Computed values

compound, space group, theory, remark, formation energy [eV/atom]
BeZnSn2Sb3P, P1, PET-OMat-S (machine-learned potential), -, -0.05
K2CdGeS4, I-4, DFT-r2SCAN, -, -1.03
barium nickel tin germanide BaNiSn2Ge, I4mm, WC, -, -0.54
V2TiS5Te, P3m1, r²SCAN+D3(BJ), -, -1.07
iridium nickel palladium silicide Ir4NiPd3Si4, I-42m, AM05, doubtful: it includes the strain energy of another functional's geometry, -0.45
In2GaAs2Sb, Cm, AM05, doubtful: it includes the strain energy of another functional's geometry, -0.18
GaB2As2Sb, P3m1, DFT-r2SCAN, -, 0.05
Ca-Ag-Ga compound CaAgGa3, I-4m2, vdW-DF3-opt1, doubtful: it includes the strain energy of another functional's geometry, -0.40
W-Nb compound W3Nb, Ama2, optB88-vdW, doubtful: it includes the strain energy of another functional's geometry, 0.07
Mg2ZrS3O, Cm, DFT-r2SCAN, -, -1.97
Mg-Zr-Ru-Au compound MgZrRuAu, P4mm, DFT-r2SCAN, -, -0.52
Sr9Te2Se, C2/m, DFT-PBEsol, -, -0.82
Cu4SiGeS6, Cm, DFT-r2SCAN, -, -0.49
RbNaCdSe2, I-4m2, DFT-r2SCAN, -, -1.13
rubidium hafnium chloride Rb2HfCl6, P-3m1, DFT (LDA), doubtful: it includes the strain energy of another functional's geometry, -2.18
Ca-Mg-Au compound CaMgAu2, P4/mmm, DFT-HSE06, -, -0.64
MgTi2Ir, Fm-3m, PET-OMAD-S (machine-learned potential), -, -0.35
Sr2Ir2Zn3Cd, Pm, MACE-MPA-0 (machine-learned potential), -, -0.23
Ba2Ag2Bi2SeS5, Pm, PBEsol+D3, doubtful: it includes the strain energy of another functional's geometry, -0.96
HfAu5, P-62m, OFR2, -, -0.32
TiZn2Ge, P4/mmm, DFT-PBEsol, -, -0.34
barium gallium oxide Ba3GaO5, I4/mcm, rev-vdW-DF2, doubtful: it includes the strain energy of another functional's geometry, -2.53
aluminum gallium selenide AlGaSe5, I-4, AM05, -, -0.47
lithium niobium selenide LiNbSe3, R3c, DFT-r2SCAN, -, -0.92
TiTaCu2, Pmmm, DFT-PBEsol, -, 0.04
barium gallium antimonide BaGa2Sb, P4mm, DFT-HSE06, -, -0.50
NaAsSe2, R3m, DFT-HSE06, -, -0.50
Ti2HgIBr3, Cm, DFT-PBEsol, -, -1.02
gallium indium arsenide GaIn3As4, P2/m, PET-MAD-S 1.6 (machine-learned potential), -, -0.05
RbLiMgO2, C2/m, SCAN+rVV10, doubtful: it includes the strain energy of another functional's geometry, -2.22
ZrSi2C3, Imm2, DFT-PBEsol, -, -0.05
Hf2CAs, R3m, rVV10, -, -0.86